With PET-OMAD-S (machine-learned potential), we obtain for NbW2Mo3 [Cmmm] a volume of 15.8 Å³ per atom. With SevenNet-0 (machine-learned potential), we obtain for a neutral Cd interstitial in Cd5HgSSe5 [R3] (24-atom cell, from the pure elements) a formation energy of 0.82 eV. Calculations on the (001) surface of B20 PtAl [P213] (4.9 Å film) with PBEsol yield a surface energy of 1.63 J/m². With HSEsol+SOC, we obtain for a (010) slab of Ag2GeTe3 [Cc] (20.0-Å-thick slab) a calculated band gap of 0.54 eV. Experiment gives bulk Ag2GeTe3 (phase not stated) a band gap of 0.25 eV (existence of the compound disputed).